## clean TiN(100) surface, reaction Ru(PhEt)(Et-chd) → Ru(PhEt)* + Et-chd* (Ru(PhEt)(Et-chd) = (1-ethyl-1,4-cyclohexadiene)(ethylbenzene)ruthenium) at a full inhibitor layer of pyridine (bound by pyridine → C5H4N* + ½ H2; 4.5 per nm²), less one molecule per cell,, 1.78 nm² cell, gas at 10 Pa
transition-state theory on optB88-vdW//r2SCAN+rVV10 results
remark: not checked against measurements; from a constrained structure, not a true saddle; with estimated vibrations
log10 of the reaction probability per collision (250 °C): -40.1

## amorphous Ta2O5 with 4.7 OH per nm², reaction O-[C3H9Si]* + Ru(EtCp)2 → O-Ru(EtCp)* + [C3H9Si]EtCp (Ru(EtCp)2 = bis(ethylcyclopentadienyl)ruthenium) at a full inhibitor layer of (dimethylamino)trimethylsilane (bound by SiMe3(NMe2) + H* → SiC3H9* + C2H7N; 3.9 per nm²), 1.27 nm² cell, gas at 10 Pa
transition-state theory on rev-vdW-DF2//r2SCAN+rVV10 results
remark: not checked against measurements; from a constrained structure, not a true saddle; one patch of a glass that a learned potential made; the slab has a lower form; with estimated vibrations
log10 of the reaction probability per collision (250 °C): -63.5

## a-Si3N4 with 4.3 NH2/nm² and 4.3 NH/nm², reaction N-H* + Hf(OiPr)4 → N-Hf(OiPr)3* + iPrOH (Hf(OiPr)4 = tetraisopropoxohafnium) at a full inhibitor layer of acetylacetone (enol) (bound by Hacac + NH2* → C5H7O2* + NH3; 3.4 per nm²), less one molecule per cell,, 1.16 nm² cell, gas at 10 Pa
transition-state theory on rev-vdW-DF2//r2SCAN+rVV10 results
remark: not checked against measurements; from a constrained structure, not a true saddle; its edge-sharing tetrahedra may be unusually reactive; one patch of a glass that a learned potential made; the slab has a lower form; with estimated vibrations
log10 of the reaction probability per collision (250 °C): -27.9

## w-CoO(0001) with a bridging OH density of 5.7 × 10¹⁴ cm⁻² (Co native oxide model), reaction MoF6 → MoF5* + F*, 1.40 nm² cell, gas at 10 Pa
transition-state theory on rev-vdW-DF2//r2SCAN+rVV10 results
remark: this method missed its lab check on sticking probabilities; a higher saddle may lie on the way; a lower path may exist; other bonds change too; the saddle may be that of another motion; this method nearly closes the oxide's gap
log10 of the reaction probability per collision (250 °C): 0.0

## clean (110) facet of W, reaction [C2H3O2]* + Mo(C6H6)2 → [C2H3O2]Mo(C6H6)* + C6H6 at a full inhibitor layer of acetic acid (bound by AcOH → C2H3O2* + ½ H2; 7.4 per nm²), less one molecule per cell,, 1.48 nm² cell, gas at 10 Pa
transition-state theory on rev-vdW-DF2//r2SCAN+rVV10 results
remark: not checked against measurements; a lower path may exist; a structure isn't fully relaxed; from a constrained structure, not a true saddle; the top may be a constrained point on the way into the layer; the true top may be higher; with estimated vibrations
log10 of the reaction probability per collision (250 °C): -31.3

## gas-phase reaction Al(CH3)3 + Si(OH)(CH3)(OSiH3)2 → Al(OSi(CH3)(OSiH3)2)(CH3)2 + CH4, second reactant: a molecular model of a silanol beside a methyl; surface modeled: a low-k organosilicate
transition-state theory with Eckart tunneling on ωB97M-V//ωB97X-D3(BJ) results
remark: not checked against measurements; overstated, as the saddle lies below the reactants
log10 of the reaction probability per collision (100 °C, high-pressure limit): -3.2
log10 of the reaction probability per collision (200 °C, high-pressure limit): -4.0
log10 of the reaction probability per collision (300 °C, high-pressure limit): -4.5
log10 of the reaction probability per collision (400 °C, high-pressure limit): -4.8

## gas-phase silylation Rh(CH2CHCHCH2)Cp + SiH4 → Rh(CH2CHCHCH2)(SiH3) + CpH
transition-state theory with Eckart tunneling on ωB97M-V//ωB97X-D3(BJ) results
remark: not checked against measurements; part of the path wasn't followed, so the barrier may be higher; a far lower saddle may exist; another path may be far faster
log10 of the reaction probability per collision (100 °C, high-pressure limit): -23.2
log10 of the reaction probability per collision (200 °C, high-pressure limit): -18.5
log10 of the reaction probability per collision (300 °C, high-pressure limit): -15.8
log10 of the reaction probability per collision (400 °C, high-pressure limit): -13.9

## bare Ru(0001), reaction RuO4 → RuO3* + O* at a full inhibitor layer of benzenethiol (bound by PhSH → C6H5* + S* + ½ H2; 1.9 per nm²), 1.57 nm² cell, gas at 10 Pa
transition-state theory on optB88-vdW//r2SCAN+rVV10 results
remark: not checked against measurements; with estimated vibrations
log10 of the reaction probability per collision (250 °C): 0.0

## H + AlH(CH3)2 → H2 + AlH(CH2)(CH3) (abstraction, gas phase)
transition-state theory with Eckart tunneling on ωB97M-V//ωB97X-D3(BJ) results
log10 of the reaction probability per collision (100 °C, high-pressure limit): -5.9
log10 of the reaction probability per collision (200 °C, high-pressure limit): -5.2
log10 of the reaction probability per collision (300 °C, high-pressure limit): -4.6
log10 of the reaction probability per collision (400 °C, high-pressure limit): -4.2

## silylation channel of the gas-phase MoOCl4 + SiH4 reaction leading to MoO(SiH3)Cl3 + HCl
transition-state theory with Eckart tunneling on ωB97M-V//ωB97X-D3(BJ) (ωB97X-V for some structures) results
remark: not checked against measurements
log10 of the reaction probability per collision (100 °C, high-pressure limit): -20.5
log10 of the reaction probability per collision (200 °C, high-pressure limit): -17.0
log10 of the reaction probability per collision (300 °C, high-pressure limit): -14.6
log10 of the reaction probability per collision (400 °C, high-pressure limit): -12.9

## bimolecular gas-phase O-transfer step from MoOCl3 + CO to MoCl3 + CO2
transition-state theory with Eckart tunneling on ωB97M-V//ωB97X-D3(BJ) results
remark: this method missed its lab check on rates; needs a change of spin, so may be far slower
log10 of the reaction probability per collision (100 °C, doublet path, high-pressure limit): -26.0
log10 of the reaction probability per collision (200 °C, doublet path, high-pressure limit): -21.6
log10 of the reaction probability per collision (300 °C, doublet path, high-pressure limit): -18.7
log10 of the reaction probability per collision (400 °C, doublet path, high-pressure limit): -16.7

## the gas-phase protolysis MoF5 + HI → MoF4I + HF
transition-state theory with Eckart tunneling on ωB97M-V//ωB97X-D3(BJ) results
remark: this method missed its lab check on rates
log10 of the reaction probability per collision (100 °C, high-pressure limit): -6.7
log10 of the reaction probability per collision (200 °C, high-pressure limit): -6.2
log10 of the reaction probability per collision (300 °C, high-pressure limit): -5.8
log10 of the reaction probability per collision (400 °C, high-pressure limit): -5.5

## amorphous WO3 with 4.1 × 10¹⁴ OH/cm² (model of W native oxide), reaction O-H* + Hf(OiPr)4 → O-Hf(OiPr)3* + iPrOH (Hf(OiPr)4 = tetraisopropoxohafnium), 1.46 nm² cell, gas at 10 Pa
transition-state theory on r2SCAN+rVV10 results
remark: this method missed its lab check on sticking probabilities; an upper limit; no saddle was found; one patch of a glass that a learned potential made
log10 of the reaction probability per collision (250 °C): 0.0

## the gas-phase protolysis IrF6 + (CH3)3CNH2 → Ir((CH3)3CNH)F5 + HF
transition-state theory with Eckart tunneling on ωB97M-V//ωB97X-D3(BJ) results
remark: this method missed its lab check on rates; needs a change of spin, so may be far slower; strong spin-orbit coupling is left out
log10 of the reaction probability per collision (100 °C, quartet path, high-pressure limit): -8.2
log10 of the reaction probability per collision (200 °C, quartet path, high-pressure limit): -7.3
log10 of the reaction probability per collision (300 °C, quartet path, high-pressure limit): -6.6
log10 of the reaction probability per collision (400 °C, quartet path, high-pressure limit): -6.2

## gas-phase protolysis MoO2Cl2 + (CH3)2NNH2 → MoO2(CH3N(CH3)NH)Cl + HCl
transition-state theory with Eckart tunneling on ωB97M-V//ωB97X-D3(BJ) results
remark: this method missed its lab check on rates
log10 of the reaction probability per collision (100 °C, high-pressure limit): -8.1
log10 of the reaction probability per collision (200 °C, high-pressure limit): -7.7
log10 of the reaction probability per collision (300 °C, high-pressure limit): -7.5
log10 of the reaction probability per collision (400 °C, high-pressure limit): -7.3

## clean (100) facet of Cu, reaction MoOCl4 → MoOCl3* + Cl*, 1.01 nm² cell, gas at 10 Pa
transition-state theory on optB88-vdW//r2SCAN+rVV10 results
remark: r2SCAN+rVV10 missed its lab check on sticking probabilities; an upper limit; no saddle was found
log10 of the reaction probability per collision (250 °C): 0.0